Simulation summary

Crystal & Symmetry & Method & Remark & Result \\
\hline
CuInSi2O6 & R32 & HSE06 & without LO-TO splitting & highest phonon wavenumber at q = 0 (without LO–TO splitting) 854 cm^-1 \\
Ti4Co7Ni & P2/m & PET-OMat-S (machine-learned potential) & - & ΔHf -0.3 eV/atom \\